First-principles data

Within DFT-r2SCAN, a substitutional Zn impurity at the Cu site in Cu2SnTe3 (Cm) (1/10 substitution) is found to have an electronic DOS in a window of about ±0.4 eV centered on the Fermi energy of 0.313 states/eV per atom.